Calculations on TmAgS₂ (No. 109) with hybrid DFT (HSE06) (remark: without spin-orbit coupling) yield a valence-band Nv*K* at the HSE06 level of 5.9, a mh* in the lightest direction (HSE06) of 0.40 m_0, a HSE06-calculated hole mass mh along the highest-mass direction of 3.46 m_0, a minimum vertical separation between the two highest valence bands near the VBM (HSE06) of 0.00 eV, an assured valence-band Fermi surface complexity factor Nv*K* from HSE06 of 5.9 and an assured hole density-of-states effective mass (HSE06) of 1.83 m_0.
With hybrid DFT (HSE06), we obtain for Zn₂Be₄SeS₅ (No. 8) a valence-band Nv*K* at the HSE06 level of 1.7, a mh* in the lightest direction (HSE06) of 0.26 m_0, a HSE06-calculated hole mass mh along the highest-mass direction of 3.32 m_0, a minimum vertical separation between the two highest valence bands near the VBM (HSE06) of 0.11 eV, an assured valence-band Fermi surface complexity factor Nv*K* from HSE06 of 1.7 and an assured hole density-of-states effective mass (HSE06) of 0.79 m_0.
Calculations on AgAl₃P₂S₂ (No. 26) with hybrid DFT (HSE06) yield a valence-band Nv*K* at the HSE06 level of 1.8, a mh* in the lightest direction (HSE06) of 0.41 m_0, a HSE06-calculated hole mass mh along the highest-mass direction of 13.49 m_0, a minimum vertical separation between the two highest valence bands near the VBM (HSE06) of 0.08 eV, an assured valence-band Fermi surface complexity factor Nv*K* from HSE06 of 1.8 and an assured hole density-of-states effective mass (HSE06) of 1.50 m_0.
Calculations on Tl₄In₃AlS₈ (No. 194) with hybrid DFT (HSE06) yield a valence-band Nv*K* at the HSE06 level of 4.1, a mh* in the lightest direction (HSE06) of 0.15 m_0, a HSE06-calculated hole mass mh along the highest-mass direction of 2.25 m_0, a minimum vertical separation between the two highest valence bands near the VBM (HSE06) of 0.92 eV, an assured valence-band Fermi surface complexity factor Nv*K* from HSE06 of 4.1 and an assured hole density-of-states effective mass (HSE06) of 1.02 m_0.
With hybrid DFT (HSE06), we obtain for In₃TaSe₄ (No. 217) a valence-band Nv*K* at the HSE06 level of 5.2, a mh* in the lightest direction (HSE06) of 1.73 m_0, a HSE06-calculated hole mass mh along the highest-mass direction of 1.73 m_0, a minimum vertical separation between the two highest valence bands near the VBM (HSE06) of 0.05 eV, an assured valence-band Fermi surface complexity factor Nv*K* from HSE06 of 4.2 and an assured hole density-of-states effective mass (HSE06) of 4.29 m_0.
Calculations on Ag₂MgSn₂Cl₈ (No. 2) with hybrid DFT (HSE06) yield a valence-band Nv*K* at the HSE06 level of 2.7, a mh* in the lightest direction (HSE06) of 0.68 m_0, a HSE06-calculated hole mass mh along the highest-mass direction of 6.18 m_0, a minimum vertical separation between the two highest valence bands near the VBM (HSE06) of 0.02 eV, an assured valence-band Fermi surface complexity factor Nv*K* from HSE06 of 2.7 and an assured hole density-of-states effective mass (HSE06) of 2.83 m_0.
Calculations on Zn4Te3Se (P-43m) with hybrid DFT (HSE06) yield a valence-band Nv*K* at the HSE06 level of 2.0, a mh* in the lightest direction (HSE06) of 0.49 m_0, a HSE06-calculated hole mass mh along the highest-mass direction of 0.49 m_0, a minimum vertical separation between the two highest valence bands near the VBM (HSE06) of 0.00 eV, an assured valence-band Fermi surface complexity factor Nv*K* from HSE06 of 2.0 and an assured hole density-of-states effective mass (HSE06) of 0.77 m_0.
With hybrid DFT (HSE06), we obtain for CdBeTe2 (Pca21) a valence-band Nv*K* at the HSE06 level of 1.0, a mh* in the lightest direction (HSE06) of 0.40 m_0, a HSE06-calculated hole mass mh along the highest-mass direction of 0.77 m_0, a minimum vertical separation between the two highest valence bands near the VBM (HSE06) of 0.02 eV, an assured valence-band Fermi surface complexity factor Nv*K* from HSE06 of 1.0 and an assured hole density-of-states effective mass (HSE06) of 0.54 m_0.
Calculations on ZnBeSe₂ (No. 122) with hybrid DFT (HSE06) yield a valence-band Nv*K* at the HSE06 level of 1.7, a mh* in the lightest direction (HSE06) of 0.60 m_0, a HSE06-calculated hole mass mh along the highest-mass direction of 0.62 m_0, a minimum vertical separation between the two highest valence bands near the VBM (HSE06) of 0.01 eV, an assured valence-band Fermi surface complexity factor Nv*K* from HSE06 of 1.7 and an assured hole density-of-states effective mass (HSE06) of 0.86 m_0.
Calculations on BaCdTe₂ (No. 140) with hybrid DFT (HSE06) yield a valence-band Nv*K* at the HSE06 level of 0.9, a mh* in the lightest direction (HSE06) of 0.42 m_0, a HSE06-calculated hole mass mh along the highest-mass direction of 1.08 m_0, a minimum vertical separation between the two highest valence bands near the VBM (HSE06) of 0.24 eV, an assured valence-band Fermi surface complexity factor Nv*K* from HSE06 of 0.9 and an assured hole density-of-states effective mass (HSE06) of 0.49 m_0.
With hybrid DFT (HSE06), we obtain for chalcopyrite silver aluminum sulfide a valence-band Nv*K* at the HSE06 level of 5.2, a mh* in the lightest direction (HSE06) of 1.72 m_0, a HSE06-calculated hole mass mh along the highest-mass direction of 2.83 m_0, a minimum vertical separation between the two highest valence bands near the VBM (HSE06) of 0.25 eV, an assured valence-band Fermi surface complexity factor Nv*K* from HSE06 of 1.2 and an assured hole density-of-states effective mass (HSE06) of 2.21 m_0.
Calculations on chalcopyrite InAlAs2 (I-42d) with hybrid DFT (HSE06) yield a valence-band Nv*K* at the HSE06 level of 1.4, a mh* in the lightest direction (HSE06) of 0.50 m_0, a HSE06-calculated hole mass mh along the highest-mass direction of 0.51 m_0, a minimum vertical separation between the two highest valence bands near the VBM (HSE06) of 0.02 eV, an assured valence-band Fermi surface complexity factor Nv*K* from HSE06 of 1.4 and an assured hole density-of-states effective mass (HSE06) of 0.65 m_0.
With hybrid DFT (HSE06), we obtain for Cu4ZrTe4 (I-42m) a valence-band Nv*K* at the HSE06 level of 0.9, a mh* in the lightest direction (HSE06) of 0.91 m_0, a HSE06-calculated hole mass mh along the highest-mass direction of 1.64 m_0, a minimum vertical separation between the two highest valence bands near the VBM (HSE06) of 0.09 eV, an assured valence-band Fermi surface complexity factor Nv*K* from HSE06 of 0.8 and an assured hole density-of-states effective mass (HSE06) of 0.96 m_0.
Calculations on CdZnBe₂Te₄ (No. 82) with hybrid DFT (HSE06) yield a valence-band Nv*K* at the HSE06 level of 1.5, a mh* in the lightest direction (HSE06) of 0.45 m_0, a HSE06-calculated hole mass mh along the highest-mass direction of 0.47 m_0, a minimum vertical separation between the two highest valence bands near the VBM (HSE06) of 0.02 eV, an assured valence-band Fermi surface complexity factor Nv*K* from HSE06 of 1.5 and an assured hole density-of-states effective mass (HSE06) of 0.59 m_0.
With hybrid DFT (HSE06), we obtain for Be3N2 (P63/mmc) a valence-band Nv*K* at the HSE06 level of 1.6, a mh* in the lightest direction (HSE06) of 1.01 m_0, a HSE06-calculated hole mass mh along the highest-mass direction of 1.79 m_0, a minimum vertical separation between the two highest valence bands near the VBM (HSE06) of 0.01 eV, an assured valence-band Fermi surface complexity factor Nv*K* from HSE06 of 1.6 and an assured hole density-of-states effective mass (HSE06) of 1.63 m_0.
Calculations on CaBePH (No. 156) with hybrid DFT (HSE06) yield a valence-band Nv*K* at the HSE06 level of 1.0, a mh* in the lightest direction (HSE06) of 0.44 m_0, a HSE06-calculated hole mass mh along the highest-mass direction of 0.51 m_0, a minimum vertical separation between the two highest valence bands near the VBM (HSE06) of 0.69 eV, an assured valence-band Fermi surface complexity factor Nv*K* from HSE06 of 1.0 and an assured hole density-of-states effective mass (HSE06) of 0.45 m_0.